Calculated properties

PBEsol gives trigonal V₃Ti₃C₄Si₂ (space group P3m1) a density of states within about 0.4 eV of the Fermi level of 0.455 states/eV per atom. WC gives trigonal MoTaS₂Se₂ (space group P3m1) (biaxial ε_∥ = +3%, (0001) plane) (remark: doubtful: the average over energy may be far from the value at the Fermi level itself, and can even change the other way) a density of states within about 0.4 eV of the Fermi level of 0.376 states/eV per atom. LDA gives monoclinic ordered HfS₀.₅Se₀.₅Te (space group Cm) (under biaxial strain of -3% in the (100) plane, other dimensions fixed) a density of states within about 0.4 eV of the Fermi level of 0.261 states/eV per atom. r²SCAN gives orthorhombic NbLi₂Se₂ (space group Fmm2) a density of states within about 0.4 eV of the Fermi level of 0.633 states/eV per atom and an energy relative to the P-4m2 order with 67% unlike pairs of -85.52 meV/atom.